Al2CS (Pna21), (100) surface by r²SCAN => surface formation energy 1.52 J/m²
Mn2Pt5Al (Cmmm) by r²SCAN => V/N 14.8 Å^3/atom
monoclinic Fe2CoGa4 (No. 12), (001) surface plane by r²SCAN (remark: on (001), nearest to Fe and Ga) => activation barrier E_a for dissociative adsorption of NH3(g) calculated with the r2SCAN functional 0.14 eV, ΔE‡_diss(NH3*, r²SCAN) 0.91 eV, TS energy for NH3 bond scission calculated with the r2SCAN meta-GGA 0.14 eV, dissociative chemisorption energy of NH3 with fragments on neighbouring sites at the r²SCAN level -0.63 eV
trigonal Mg2Ga2SeS4 (No. 164), (0001) surface plane by r²SCAN+rVV10 => valence band maximum below the vacuum level 5.08 eV